First-principles data

Q: What does PBEsol give for tetragonal Sn3Pd12W (space group P4/mmm, tetragonal)?
A: The bulk modulus B is 192 GPa.

Q: What does Stillinger-Weber (force field) give for Cd4SSe2Te (space group I-42m)?
A: The bulk modulus B is 52 GPa.

Task: estimate the HSE06 result for L12 PbPt3.
Answer: bulk modulus B 197 GPa

Q: What does PBEsol give for cubic Mg2GeO4 (space group Fd-3m, cubic)?
A: The bulk modulus B is 171 GPa.
When it is measured, the bulk modulus is 179 GPa (spinel, single crystal, 298 K, adiabatic).

Q: What does PET-OMAD-S (machine-learned potential) give for monoclinic ordered Ga0.5Al0.125In0.375As0.5Sb0.5 (space group Cm, monoclinic)?
A: The bulk modulus B is 46 GPa.

Task: estimate the PBEsol result for monoclinic Mg2HgS2Se (space group Cm, monoclinic).
Answer: bulk modulus B 54 GPa

Q: What does r2SCAN give for orthorhombic NiCoPdIrSi2 (space group Pmm2, orthorhombic)?
A: The bulk modulus B is 238 GPa.

Task: estimate the PBEsol result for hexagonal Sc3O (space group P6322, hexagonal).
Answer: bulk modulus B 90 GPa

Q: What does PBEsol give for orthorhombic SnLa2O5 (space group Pbam, orthorhombic)?
A: The bulk modulus B is 159 GPa.

Q: What does PBEsol give for Nb2PdSi2 (space group P4/mbm)?
A: The bulk modulus B is 204 GPa.

Task: estimate the optPBE-vdW result for CdHg2Se3 (space group Cc).
Answer: bulk modulus B 42 GPa

Task: estimate the HSE06 result for Hf2WAlGa2 (space group C2/m).
Answer: bulk modulus B 157 GPa

Q: What does SevenNet-l3i5 (machine-learned potential) give for tetragonal CuIrTi4 (space group P4/mmm, tetragonal)?
A: The bulk modulus B is 141 GPa.

Q: What does r2SCAN give for hexagonal CuSrSb (space group P63/mmc, hexagonal)?
A: The bulk modulus B is 53 GPa.

Q: What does PBEsol give for Zr5MoRh4 (space group P4/mmm)?
A: The bulk modulus B is 177 GPa.

Task: estimate the PET-OMat-S+D3(BJ) (machine-learned potential) result for tetragonal In2AgNaTe4 (space group I-42m, tetragonal).
Answer: bulk modulus B 32 GPa

Task: estimate the PBEsol result for orthorhombic Al2IrSc (space group Cmcm, orthorhombic).
Answer: bulk modulus B 124 GPa

Q: What does PBEsol give for trigonal AgYS2 (space group P3m1, trigonal)?
A: The bulk modulus B is 73 GPa.

Q: What does r2SCAN give for cubic ordered Mg0.25Cd0.75Se (space group P-43m, cubic)?
A: The bulk modulus B is 52 GPa.

Q: What does PET-OMat-S (machine-learned potential) give for tetragonal Bi2UY (space group P4/mmm, tetragonal)?
A: The bulk modulus B is 55 GPa.

Task: estimate the PBEsol result for tetragonal ZnAuTi4 (space group P4/mmm, tetragonal).
Answer: bulk modulus B 136 GPa

Q: What does MACE-MPA-0 (machine-learned potential) give for rhombohedral CoMgLiNaF6 (space group R3, rhombohedral)?
A: The bulk modulus B is 66 GPa.

Task: estimate the MACE-MPA-0 (machine-learned potential) result for Ag3SiTe4 (space group I-42m).
Answer: bulk modulus B 34 GPa

Task: estimate the PBEsol result for Zr3Pt2PdZn3 (space group P-62m).
Answer: bulk modulus B 153 GPa

Q: What does r2SCAN give for Mg4As3P5 (space group P1)?
A: The bulk modulus B is 55 GPa.

Q: What does PBEsol give for tetragonal Ni2PdFeMn2 (space group P4mm, tetragonal)?
A: The bulk modulus B is 175 GPa.

Task: estimate the PBEsol result for tetragonal Al5PdRh4 (space group P4/mmm, tetragonal).
Answer: bulk modulus B 202 GPa

Task: estimate the MACE-MPA-0 (machine-learned potential) result for orthorhombic ordered In0.75Al0.25P0.5Sb0.5 (space group Cmm2, orthorhombic).
Answer: bulk modulus B 55 GPa

Task: estimate the PBEsol result for trigonal Ga2Ni2LaMg (space group P-3m1, trigonal).
Answer: bulk modulus B 92 GPa

Task: estimate the PBEsol result for hexagonal Fe6BSiGe (space group P-6, hexagonal).
Answer: bulk modulus B 212 GPa

Q: What does SevenNet-l3i5 (machine-learned potential) give for Cs2K2CdP2 (space group R-3m)?
A: The bulk modulus B is 13 GPa.

Task: estimate the PET-MAD-S 1.6 (machine-learned potential) result for tetragonal Cu2Al2Ag (space group P4/m, tetragonal).
Answer: bulk modulus B 111 GPa